Computed values

When the reaction HfI4 → HfI3* + I* at a full inhibitor layer of trimethoxy(propyl)silane (bound by Si(nPr)(OMe)3 → SiC5H13O2* + CH2O* + ½ H2; 2.0 per nm²), less one molecule per cell, on clean W(110) (1.48 nm² of surface per supercell) is calculated with r²SCAN+rVV10 (remark: the reference layer relaxed to a lower form), the Hf–I distance between the reacting atoms in the transition state is 4.39 Å, the Hf–W distance between the reacting atoms in the transition state is 2.71 Å and the I–W distance between the reacting atoms in the transition state is 2.78 Å.